First-principles data

Task: estimate the harmonic transition-state theory on r2SCAN+rVV10//rev-vdW-DF2 result for the splitting of surface-bound MoO(NH)(OH)Cl into surface-bound Mo(NH)(OH)Cl and one oxygen adatom on the (001) face of beta-Mo2N terminated by molybdenum and nitrogen (remark: the same calculation in rev-vdW-DF2 missed its lab check on barriers; the program warned about an electronic state).
Answer: 200 °C forward rate constant, log10(k/s⁻¹) -4.0, 300 °C forward rate constant, log10(k/s⁻¹) -0.9, 400 °C forward rate constant, log10(k/s⁻¹) 1.3 and log10(k_rev/s⁻¹) at 300 °C, per site at unit coverages 6.7